HSE06 predicts that Mg2Pb2Se3Te (#1) has a lattice parameter a of 4.167 Å, a b of 7.233 Å, a lattice parameter c of 7.564 Å, a ρ of 6.386 g/cm3, an average distance from each atom to its closest neighbor of 2.793 Å and a minimum distance between any two atoms of 2.655 Å. HISS predicts that Au4In5Sn3 intermetallic (#121) has a density of states N(E) averaged over approximately EF ± 0.4 eV of 0.291 states/eV per atom.